Relaxed structures from a DFT study of CH2OH adsorbed on Ir(211) precovered with 9.1 CO per nm²

They can include metastable forms and reference structures, such as a clean host or a free molecule. Learned potentials proposed many of the starting structures, and made any amorphous part.

A slab (C11H3Ir72O11), relaxed in rev-vdW-DF2 with the first 36 atoms held:
97
Lattice="10.5678 0 0 -2.1136 10.3543 0 0 0 25" pbc="T T F"
Ir 9.511 0.863 6
Ir 7.397 2.589 6
Ir 5.284 4.314 6
Ir 3.17 6.04 6
Ir 1.057 7.766 6
Ir -1.057 9.492 6
Ir 3.523 0 6.788
Ir 1.409 1.726 6.788
Ir -0.705 3.451 6.788
Ir 7.75 5.177 6.788
Ir 5.636 6.903 6.788
Ir 3.523 8.629 6.788
Ir 5.988 0.863 7.575
Ir 3.875 2.589 7.575
Ir 1.761 4.314 7.575
Ir -0.352 6.04 7.575
Ir 8.102 7.766 7.575
Ir 5.988 9.492 7.575
Ir 0 0 8.363
Ir 8.454 1.726 8.363
Ir 6.341 3.451 8.363
Ir 4.227 5.177 8.363
Ir 2.114 6.903 8.363
Ir 0 8.629 8.363
Ir 2.466 0.863 9.151
Ir 0.352 2.589 9.151
Ir 8.806 4.314 9.151
Ir 6.693 6.04 9.151
Ir 4.579 7.766 9.151
Ir 2.466 9.492 9.151
Ir 7.045 0 9.938
Ir 4.932 1.726 9.938
Ir 2.818 3.451 9.938
Ir 0.705 5.177 9.938
Ir -1.409 6.903 9.938
Ir 7.045 8.629 9.938
Ir 9.504 0.855 10.705
Ir 7.391 2.581 10.707
Ir 5.283 4.312 10.704
Ir 3.168 6.04 10.696
Ir 1.052 7.763 10.701
Ir -1.063 9.485 10.708
Ir 1.4 1.713 11.496
Ir 9.848 3.438 11.498
Ir 7.742 5.17 11.506
Ir 5.623 6.885 11.512
Ir 3.509 8.618 11.51
Ir 1.403 10.341 11.507
Ir 5.978 0.865 12.303
Ir 3.879 2.579 12.283
Ir 1.746 4.302 12.267
Ir -0.348 6.022 12.312
Ir 8.102 7.758 12.303
Ir 5.98 9.473 12.309
Ir 8.445 1.716 13.041
Ir 6.333 3.449 13.046
Ir 2.099 6.891 13.043
Ir -0.004 8.624 13.046
Ir 8.443 10.346 13.04
Ir 4.202 5.147 13.053
Ir 2.438 0.842 13.949
Ir 0.312 2.547 13.957
Ir 8.774 4.281 13.963
Ir 6.659 6.005 13.957
Ir 4.536 7.721 13.971
Ir 2.438 9.466 13.96
Ir 0.762 5.197 14.54
Ir 7.088 0.054 14.603
Ir 4.97 1.799 14.596
Ir 2.801 3.515 14.58
Ir -1.356 6.96 14.603
Ir 7.079 8.672 14.606
C 3.987 7.145 15.634
C 2.026 0.312 15.676
C -0.118 2.041 15.681
C 8.377 3.849 15.719
C 6.327 5.688 15.751
C 2.242 9.238 15.79
C -0.729 7.023 16.341
C 7.208 0.327 16.442
C 4.928 2.287 16.388
C 7.345 8.755 16.449
C 2.387 3.926 16.572
O 1.177 4.763 16.633
O 3.614 6.784 16.67
O 10.194 1.731 16.763
O 8.137 3.596 16.819
O -0.334 10.345 16.757
O 6.13 5.53 16.879
O 2.166 9.144 16.939
H 3.214 4.469 17.046
H 2.155 3.003 17.125
H 1.345 5.582 17.146
O -0.294 7.089 17.421
O 4.943 2.578 17.511
O 7.295 0.505 17.582
O 7.508 8.82 17.592

A slab (C11H3Ir72O11), relaxed in rev-vdW-DF2 with the first 36 atoms held:
97
Lattice="10.5678 0 0 -2.1136 10.3543 0 0 0 25" pbc="T T F"
Ir 9.511 0.863 6
Ir 7.397 2.589 6
Ir 5.284 4.314 6
Ir 3.17 6.04 6
Ir 1.057 7.766 6
Ir -1.057 9.492 6
Ir 3.523 0 6.788
Ir 1.409 1.726 6.788
Ir -0.705 3.451 6.788
Ir 7.75 5.177 6.788
Ir 5.636 6.903 6.788
Ir 3.523 8.629 6.788
Ir 5.988 0.863 7.575
Ir 3.875 2.589 7.575
Ir 1.761 4.314 7.575
Ir -0.352 6.04 7.575
Ir 8.102 7.766 7.575
Ir 5.988 9.492 7.575
Ir 0 0 8.363
Ir 8.454 1.726 8.363
Ir 6.341 3.451 8.363
Ir 4.227 5.177 8.363
Ir 2.114 6.903 8.363
Ir 0 8.629 8.363
Ir 2.466 0.863 9.151
Ir 0.352 2.589 9.151
Ir 8.806 4.314 9.151
Ir 6.693 6.04 9.151
Ir 4.579 7.766 9.151
Ir 2.466 9.492 9.151
Ir 7.045 0 9.938
Ir 4.932 1.726 9.938
Ir 2.818 3.451 9.938
Ir 0.705 5.177 9.938
Ir -1.409 6.903 9.938
Ir 7.045 8.629 9.938
Ir 9.504 0.855 10.705
Ir 7.391 2.581 10.707
Ir 5.283 4.312 10.704
Ir 3.169 6.04 10.696
Ir 1.052 7.763 10.701
Ir -1.062 9.485 10.708
Ir 1.4 1.713 11.496
Ir 9.848 3.438 11.498
Ir 7.742 5.17 11.506
Ir 5.623 6.885 11.512
Ir 3.509 8.618 11.511
Ir 1.403 10.341 11.507
Ir 5.978 0.865 12.303
Ir 3.878 2.579 12.283
Ir 1.747 4.302 12.267
Ir -0.348 6.023 12.312
Ir 8.102 7.758 12.303
Ir 5.98 9.473 12.309
Ir 8.445 1.716 13.041
Ir 6.334 3.449 13.046
Ir 2.099 6.891 13.043
Ir -0.003 8.624 13.046
Ir 8.443 10.346 13.04
Ir 4.202 5.147 13.053
Ir 2.438 0.842 13.949
Ir 0.312 2.547 13.957
Ir 8.775 4.282 13.963
Ir 6.659 6.005 13.957
Ir 4.536 7.721 13.971
Ir 2.438 9.467 13.96
Ir 0.762 5.196 14.54
Ir 7.089 0.055 14.603
Ir 4.97 1.8 14.596
Ir 2.801 3.515 14.58
Ir -1.355 6.961 14.603
Ir 7.079 8.671 14.606
C 3.983 7.145 15.632
C 2.026 0.309 15.675
C -0.118 2.039 15.68
C 8.38 3.853 15.721
C 6.323 5.685 15.75
C 2.249 9.247 15.791
C -0.719 7.027 16.337
C 7.214 0.331 16.442
C 4.928 2.288 16.387
C 7.345 8.75 16.449
C 2.385 3.924 16.572
O 1.175 4.761 16.632
O 3.606 6.784 16.668
O 10.194 1.729 16.763
O 8.143 3.603 16.822
O -0.335 10.34 16.755
O 6.122 5.526 16.877
O 2.177 9.158 16.942
H 3.212 4.468 17.047
H 2.155 3.001 17.125
H 1.341 5.58 17.146
O -0.278 7.096 17.414
O 4.944 2.579 17.511
O 7.304 0.511 17.58
O 7.508 8.813 17.593

A slab (C11H3Ir72O11), relaxed in rev-vdW-DF2 with the first 36 atoms held:
97
Lattice="10.5678 0 0 -2.1136 10.3543 0 0 0 25" pbc="T T F"
Ir 9.511 0.863 6
Ir 7.397 2.589 6
Ir 5.284 4.314 6
Ir 3.17 6.04 6
Ir 1.057 7.766 6
Ir -1.057 9.492 6
Ir 3.523 0 6.788
Ir 1.409 1.726 6.788
Ir -0.705 3.451 6.788
Ir 7.75 5.177 6.788
Ir 5.636 6.903 6.788
Ir 3.523 8.629 6.788
Ir 5.988 0.863 7.575
Ir 3.875 2.589 7.575
Ir 1.761 4.314 7.575
Ir -0.352 6.04 7.575
Ir 8.102 7.766 7.575
Ir 5.988 9.492 7.575
Ir 0 0 8.363
Ir 8.454 1.726 8.363
Ir 6.341 3.451 8.363
Ir 4.227 5.177 8.363
Ir 2.114 6.903 8.363
Ir 0 8.629 8.363
Ir 2.466 0.863 9.151
Ir 0.352 2.589 9.151
Ir 8.806 4.314 9.151
Ir 6.693 6.04 9.151
Ir 4.579 7.766 9.151
Ir 2.466 9.492 9.151
Ir 7.045 0 9.938
Ir 4.932 1.726 9.938
Ir 2.818 3.451 9.938
Ir 0.705 5.177 9.938
Ir -1.409 6.903 9.938
Ir 7.045 8.629 9.938
Ir 9.5 0.852 10.702
Ir 7.389 2.583 10.705
Ir 5.28 4.306 10.709
Ir 3.162 6.031 10.708
Ir 1.051 7.764 10.712
Ir -1.06 9.48 10.704
Ir 1.412 1.711 11.483
Ir 9.853 3.448 11.477
Ir 7.742 5.163 11.51
Ir 5.628 6.891 11.507
Ir 3.509 8.618 11.508
Ir 1.403 10.344 11.511
Ir 5.987 0.851 12.298
Ir 3.875 2.573 12.299
Ir 1.766 4.325 12.289
Ir -0.363 6.04 12.298
Ir 8.099 7.755 12.299
Ir 5.98 9.482 12.3
Ir 6.338 3.435 13.049
Ir 4.225 5.171 13.037
Ir 10.562 0.007 13.067
Ir 8.47 1.712 13.059
Ir 2.1 6.899 13.053
Ir -0.021 8.643 13.054
Ir 0.347 2.58 13.755
Ir 2.389 0.872 13.913
Ir 8.786 4.229 13.981
Ir 6.665 5.983 13.961
Ir 4.535 7.727 13.962
Ir 2.399 9.468 13.97
Ir 7.086 0.056 14.596
Ir 4.94 1.756 14.601
Ir 2.834 3.486 14.58
Ir 0.707 5.158 14.598
Ir -1.355 6.954 14.602
Ir 7.053 8.631 14.599
C 8.64 3.627 15.724
C 6.364 5.436 15.705
C 4.107 7.266 15.703
C 1.979 9.179 15.734
C 1.5 0.642 15.914
H 0.562 1.227 15.877
H -0.85 9.924 15.963
C 7.477 0.342 16.393
C 3.139 3.823 16.39
C -1.012 7.331 16.388
C 5.103 1.845 16.452
C 0.678 5.107 16.463
C 7.02 8.477 16.457
O 8.593 3.267 16.821
O 6.198 5.103 16.798
O 3.853 7.003 16.799
O 1.728 9.052 16.86
O 2.236 1.099 16.988
H 2.777 0.373 17.352
O 7.751 0.558 17.496
O 3.356 4.092 17.491
O -0.766 7.633 17.479
O 5.201 1.895 17.603
O 0.628 5.049 17.615
O 6.953 8.328 17.602

A slab (C11H3Ir72O11), relaxed in rev-vdW-DF2 with the first 36 atoms held:
97
Lattice="10.5678 0 0 -2.1136 10.3543 0 0 0 25" pbc="T T F"
Ir 9.511 0.863 6
Ir 7.397 2.589 6
Ir 5.284 4.314 6
Ir 3.17 6.04 6
Ir 1.057 7.766 6
Ir -1.057 9.492 6
Ir 3.523 0 6.788
Ir 1.409 1.726 6.788
Ir -0.705 3.451 6.788
Ir 7.75 5.177 6.788
Ir 5.636 6.903 6.788
Ir 3.523 8.629 6.788
Ir 5.988 0.863 7.575
Ir 3.875 2.589 7.575
Ir 1.761 4.314 7.575
Ir -0.352 6.04 7.575
Ir 8.102 7.766 7.575
Ir 5.988 9.492 7.575
Ir 0 0 8.363
Ir 8.454 1.726 8.363
Ir 6.341 3.451 8.363
Ir 4.227 5.177 8.363
Ir 2.114 6.903 8.363
Ir 0 8.629 8.363
Ir 2.466 0.863 9.151
Ir 0.352 2.589 9.151
Ir 8.806 4.314 9.151
Ir 6.693 6.04 9.151
Ir 4.579 7.766 9.151
Ir 2.466 9.492 9.151
Ir 7.045 0 9.938
Ir 4.932 1.726 9.938
Ir 2.818 3.451 9.938
Ir 0.705 5.177 9.938
Ir -1.409 6.903 9.938
Ir 7.045 8.629 9.938
Ir 9.504 0.855 10.707
Ir 7.397 2.585 10.705
Ir 5.282 4.314 10.693
Ir 3.164 6.038 10.702
Ir 1.051 7.759 10.708
Ir -1.064 9.483 10.706
Ir 1.393 1.712 11.496
Ir 9.857 3.443 11.503
Ir 7.732 5.16 11.514
Ir 5.629 6.888 11.509
Ir 3.512 8.62 11.504
Ir 1.403 10.34 11.499
Ir 5.997 0.858 12.283
Ir 3.857 2.579 12.268
Ir 1.762 4.296 12.31
Ir -0.355 6.031 12.304
Ir 8.101 7.758 12.305
Ir 5.969 9.483 12.307
Ir 8.449 1.718 13.045
Ir 4.223 5.164 13.035
Ir 2.102 6.901 13.049
Ir -0.005 8.62 13.045
Ir 8.444 10.345 13.042
Ir 6.312 3.428 13.055
Ir 2.43 0.824 13.956
Ir 0.326 2.553 13.962
Ir 8.765 4.271 13.956
Ir 6.663 6.008 13.966
Ir 4.539 7.721 13.959
Ir 2.446 9.482 13.954
Ir 2.883 3.488 14.538
Ir 7.08 0.054 14.597
Ir 4.918 1.804 14.588
Ir 0.734 5.211 14.603
Ir -1.364 6.953 14.606
Ir 7.076 8.682 14.604
C 1.992 0.267 15.66
C 0 2.155 15.738
C 8.337 3.764 15.681
C 4.064 7.141 15.652
C 6.395 5.705 15.771
C 2.195 9.149 15.76
C 6.99 0.468 16.406
C 1.124 5.084 16.408
C -1.072 7.096 16.439
C 7.18 8.938 16.446
C 4.63 2.388 16.56
O 3.572 3.406 16.587
O 3.765 6.773 16.705
O -0.385 10.279 16.733
O 8.068 3.455 16.761
O -0.163 1.946 16.863
O 6.259 5.552 16.909
O 2.074 8.996 16.899
H 5.536 2.868 16.956
H 4.327 1.538 17.193
H 2.915 3.264 17.3
O 6.962 0.698 17.543
O 1.364 4.956 17.54
O -0.879 7.205 17.575
O 7.258 9.11 17.587

A slab (C10Ir72O10), relaxed in rev-vdW-DF2 with the first 36 atoms held:
92
Lattice="10.5678 0 0 -2.1136 10.3543 0 0 0 25" pbc="T T F"
Ir 9.511 0.863 6
Ir 7.397 2.589 6
Ir 5.284 4.314 6
Ir 3.17 6.04 6
Ir 1.057 7.766 6
Ir -1.057 9.492 6
Ir 3.523 0 6.788
Ir 1.409 1.726 6.788
Ir -0.705 3.451 6.788
Ir 7.75 5.177 6.788
Ir 5.636 6.903 6.788
Ir 3.523 8.629 6.788
Ir 5.988 0.863 7.575
Ir 3.875 2.589 7.575
Ir 1.761 4.314 7.575
Ir -0.352 6.04 7.575
Ir 8.102 7.766 7.575
Ir 5.988 9.492 7.575
Ir 0 0 8.363
Ir 8.454 1.726 8.363
Ir 6.341 3.451 8.363
Ir 4.227 5.177 8.363
Ir 2.114 6.903 8.363
Ir 0 8.629 8.363
Ir 2.466 0.863 9.151
Ir 0.352 2.589 9.151
Ir 8.806 4.314 9.151
Ir 6.693 6.04 9.151
Ir 4.579 7.766 9.151
Ir 2.466 9.492 9.151
Ir 7.045 0 9.938
Ir 4.932 1.726 9.938
Ir 2.818 3.451 9.938
Ir 0.705 5.177 9.938
Ir -1.409 6.903 9.938
Ir 7.045 8.629 9.938
Ir 9.503 0.853 10.709
Ir 7.392 2.579 10.711
Ir 5.282 4.313 10.697
Ir 3.171 6.04 10.695
Ir 1.056 7.764 10.697
Ir -1.065 9.484 10.711
Ir 1.395 1.71 11.498
Ir 9.85 3.434 11.498
Ir 7.734 5.167 11.508
Ir 5.627 6.886 11.509
Ir 3.508 8.616 11.509
Ir 1.403 10.337 11.509
Ir 5.977 0.864 12.311
Ir 3.879 2.572 12.258
Ir 1.754 4.305 12.251
Ir -0.369 6.041 12.258
Ir 8.105 7.755 12.311
Ir 5.974 9.474 12.313
Ir 8.446 1.71 13.043
Ir 6.327 3.445 13.045
Ir -0.004 8.614 13.045
Ir 8.441 10.343 13.043
Ir 4.212 5.15 13.05
Ir 2.09 6.883 13.05
Ir 2.432 0.832 13.962
Ir 0.325 2.556 13.976
Ir 8.783 4.275 13.961
Ir 6.671 6.008 13.962
Ir 4.538 7.715 13.955
Ir 2.439 9.464 13.962
Ir 2.785 3.486 14.501
Ir 0.745 5.152 14.501
Ir 7.085 0.046 14.607
Ir 4.944 1.805 14.605
Ir -1.333 6.931 14.604
Ir 7.082 8.675 14.607
C 3.981 7.037 15.594
C 2.02 0.266 15.677
C 8.312 3.761 15.677
C -0.005 2.152 15.753
C 6.418 5.763 15.785
C 2.253 9.177 15.787
C 7.15 0.351 16.446
C 4.799 2.4 16.365
C -0.707 6.915 16.359
C 7.365 8.793 16.447
O 3.619 6.598 16.598
O 8.007 3.441 16.743
O -0.348 10.257 16.742
O -0.206 1.905 16.862
O 6.294 5.663 16.928
O 2.184 9.042 16.931
O 4.755 2.766 17.463
O -0.33 6.953 17.454
O 7.212 0.541 17.584
O 7.536 8.886 17.586
